Simulation summary

Formula & Symmetry & Method & States at the Fermi level [per eV per atom] \\
\hline
SnCuNb & Pnma, #62 & r2SCAN & 0.11 \\